Simulation summary

compound & space group & system & theory & N(E) within ~0.2 eV of E_F [states/eV per atom] \\
\hline
GeSi7C2 & R3m & -3% biaxial strain in the (0001) plane, other dimensions held & optB88-vdW & 0.152 \\